Simulation summary

According to r2SCAN+rVV10, parallel-stacked bilayer GaSe halfway between the AbbA BccB and AbbA CaaC stackings (out-of-plane pressure of 2 GPa, stacking labeled bottom to top, anions in uppercase) (remark: not checked against measurements) has an energy or enthalpy relative to AbbA BccB stacking of 30.52 meV per unit cell and a vertical distance between the nearest atomic planes of adjacent layers of 3.110 Å.